First-principles data

diamond cubic Si (Fd-3m), interstitial Ta, charge +1, spin 1, about C3v symmetry, nucleus: Ta with 10 Si at 2.44 to 2.81 Å, part of the defect and with the most spin
functional: DFT-HSE06
remark: transition-metal guests' couplings missed their lab check; the ground state is unsure; sensitive to the k-mesh; the orbital term is left out, and may be large; the isotropic part lacks core polarization; in a test radical the isotropic part was over 25% off the all-electron value
axial component b of the ¹⁸¹Ta hyperfine tensor (A∥ = A$_{iso}$ + 2b): -12.1 MHz

beta-Si$_{3}$N$_{4}$, Ta$_{\mathrm{i}}$, charge -2, spin 1/2, about C1 symmetry, nucleus: Ta with 5 N at 2.39 to 2.69 Å and 3 Si at 2.46 to 2.70 Å, part of the defect and with the most spin
functional: DFT-HSE06
remark: transition-metal guests' couplings missed their lab check; a lower, rearranged state exists; the orbital term is left out, and may be large; the isotropic part lacks core polarization; in a test radical the isotropic part was over 25% off the all-electron value
axial component b of the ¹⁸¹Ta hyperfine tensor (A∥ = A$_{iso}$ + 2b): -14.7 MHz

monoclinic HfO$_{2}$ (P2$_{1}$/c, no. 14), Ta$_{\mathrm{Hf}}$, charge 0, spin 1/2, about C1 symmetry, nucleus: Ta with 7 O at 2.01 to 2.22 Å, part of the defect and with the most spin
functional: DD-PBE0 on HSE06 geometries
remark: transition-metal guests' couplings missed their lab check; the orbital term is left out, and may be large; the isotropic part lacks core polarization
axial component b of the ¹⁸¹Ta hyperfine tensor (A∥ = A$_{iso}$ + 2b): 76.9 MHz